First-principles data

| Compound | System | Theory | Remark | Result |
|---|---|---|---|---|
| C_Ni defect 1.7 Å beneath the Ni/Si-terminated (111) surface of NiSi | axes b < a < c, C relaxes off the site | r²SCAN+rVV10 on rescaled rev-vdW-DF2 geometries | the same calculation in rev-vdW-DF2 missed its lab check on pure metals | substitution energy E_sub with μ_C = E(CH4) − 2 E(H2) in the gas phase and μ_Ni from FM bulk Ni 3.77 eV; ΔE_seg (this site minus the equivalent site at 4.0 Å depth) -0.43 eV |
| chromium-doped ZrO2, antipolar orthorhombic phase (Pbca), 6.25% of cation sites doped, 1.56% of oxygen sites vacant as compensation | stress-free, one quasi-random Zr30Cr2O63 cell | HSE06 on r²SCAN+rVV10 geometries | not checked against measurements | HOMO offset relative to the polar orthorhombic Pca2_1 phase, with levels aligned at the anions 0.23 eV; conduction band minimum relative to that of the polar Pca21 phase (aligned at the anions) 0.16 eV |